Simulation summary

| formula | case | method | remark | gallium-69 contact hyperfine constant [MHz] | anisotropic part (A∥ − a_iso)/2 of the ⁶⁹Ga hyperfine interaction [MHz] |
|---|---|---|---|---|---|
| hexagonal gallium mononitride | Ge_Ga-Li_Ga complex, charge +1, spin 1, about C1 symmetry, nucleus: Ga with 4 N at 1.93 to 1.95 Å, 1.95 Å from the atom with the most spin | r²SCAN on HSE06 geometries | the isotropic part lacks core polarization; in a test radical the isotropic part was over 25% off the all-electron value | -49.6 | -0.60 |